Computed values

[PBEsol on HSE06 geometries] wurtzite AlN (P63mc, no. 186), substitutional C on the N site adjacent to substitutional Y on the Al site, charge 0, spin 1/2, about C3v symmetry, nucleus: Al with 4 N at 1.89 to 1.95 Å, 7.15 Å from the atom with the most spin (remark: the isotropic part lacks core polarization): ²⁷Al isotropic hyperfine coupling constant = 1.30 MHz, b(²⁷Al) = (A∥ − A_iso)/2 = 0.32 MHz